formula; space group; system; method; result
MoNb₅Ti₂(100) surface; #139; 6.8 Å film; rev-vdW-DF2; density of states within about 0.2 eV of the Fermi level 1.354 states/eV per atom
Zr₇Hf₂(101̄0) surface; #189; 14.9 Å film; HSE12s; calculated band gap 0.0 eV